First-principles data

| Compound | Space group | System | Method | Remark | net magnetization [μB per atom] |
|---|---|---|---|---|---|
| CrCoPt2 | P4/mmm | +3% isotropic strain within the (001) plane | HSE06 | doubtful: the cells may be in different spin or electronic states, so their differences needn't come from the stated change | 1.52 |